Computed values

InScS3 (Cmc2_1, orthorhombic) was studied in phonons at Γ and the response to a field (r²SCAN+rVV10), where its static dielectric constant used in AMSET equals 12.2 and its ħω_po equals 40 meV.